Q: What does r²SCAN give for MnFeNi₆ intermetallic [I4/mmm, #139]?
A: The formation energy is -0.18 eV per atom.

Q: What does r²SCAN+rVV10 give for PbLa2S4 [I-42d]?
A: The formation energy is -2.00 eV per atom.

Task: estimate the r²SCAN+U result for CuMg₃O₄ (copper magnesium oxide) [I4/mcm, #140].
Answer: formation energy -2.47 eV per atom

Task: estimate the r²SCAN result for LiPd₂Cu₂ intermetallic [R3̄m, #166].
Answer: formation energy -0.23 eV per atom

Task: estimate the r²SCAN result for Hf4Pd3Se [Amm2].
Answer: formation energy -0.71 eV per atom

Task: estimate the HSE result for CuHgAlTe3 [P2221].
Answer: formation energy -0.42 eV per atom

Task: estimate the r²SCAN result for Pb₅Bi₄Sn₂Te₁₁Se₂ [P1̄, #2].
Answer: formation energy -0.36 eV per atom

Q: What does r²SCAN+rVV10 give for BaCu2O4 [Cmmm]?
A: The formation energy is -1.47 eV per atom.

Q: What does r²SCAN give for CuAuSiTe₃ [P2₁, #4]?
A: The formation energy is -0.06 eV per atom.

Q: What does r²SCAN+rVV10 give for YCo4Sn3Sb9 [R3]?
A: The formation energy is -0.22 eV per atom.

Task: estimate the GGA-PBEsol result for cobalt monogermanide (CoGe) [P6/mmm, #191].
Answer: formation energy -0.29 eV per atom

Q: What does r²SCAN give for Ca₂Pd₂Ge (calcium palladium germanide) [P4/mbm, #127]?
A: The formation energy is -0.62 eV per atom.

Q: What does r²SCAN+rVV10 give for LaBiTe (lanthanum bismuth telluride) [P4/nmm, #129]?
A: The formation energy is -1.43 eV per atom.

Q: What does r²SCANh give for BaOsIrB₂ (barium osmium iridium boride) [I4̄m2, #119]?
A: The formation energy is -0.48 eV per atom.

Q: What does r²SCAN give for Rb3Cu2MgF9 [Cmcm]?
A: The formation energy is -2.75 eV per atom.

Task: estimate the r²SCAN result for Y4SiSe3 [Pm-3m].
Answer: formation energy -1.81 eV per atom

Task: estimate the HSE result for CsLiGa₂Se₂Cl₄ [P1, #1].
Answer: formation energy -1.42 eV per atom

Q: What does GGA-PBEsol give for Ag₃In₈Ga intermetallic [C2, #5]?
A: The formation energy is -0.03 eV per atom.

Task: estimate the r²SCAN result for Nb₂BS [P6₃/mmc, #194].
Answer: formation energy -1.02 eV per atom

Task: estimate the r²SCAN+U result for FeMoO3 [R3c].
Answer: formation energy -1.80 eV per atom

Q: What does HSE give for Lu4ZrGe2O12 [C2/m]?
A: The formation energy is -3.10 eV per atom.

Q: What does HSE give for SrCdSnGeO6 [R3]?
A: The formation energy is -1.83 eV per atom.

Task: estimate the r²SCAN+rVV10 result for IrAsS [Pbca, #61].
Answer: formation energy -0.69 eV per atom

Task: estimate the r²SCAN+rVV10 result for MnAlSi (manganese aluminum silicide) [F222, #22].
Answer: formation energy -0.25 eV per atom

Task: estimate the r²SCAN result for MgPdBe4 [F-43m].
Answer: formation energy -0.33 eV per atom

Q: What does r²SCANh give for NiPtS₂ (nickel platinum sulfide) [Pmna, #53]?
A: The formation energy is -0.58 eV per atom.

Q: What does r²SCAN+rVV10 give for BiSiSe₃ [R3̄, #148]?
A: The formation energy is -0.48 eV per atom.

Q: What does r²SCAN give for Sr₃In₄Ga₂As₆ (strontium indium gallium arsenide) [P6₃mc, #186]?
A: The formation energy is -0.78 eV per atom.

Task: estimate the GGA-PBEsol result for BaPd5Sb4 [I-4].
Answer: formation energy -0.53 eV per atom

Task: estimate the r²SCAN result for Li3Cu3Ag [P-6m2].
Answer: formation energy -0.04 eV per atom

Q: What does BEEF-vdW give for ScCuAu intermetallic [Cmcm, #63]?
A: The formation energy is -0.49 eV per atom.

Task: estimate the r²SCAN result for CoReN₂ (cobalt rhenium nitride) [P6₃/mmc, #194].
Answer: formation energy 0.07 eV per atom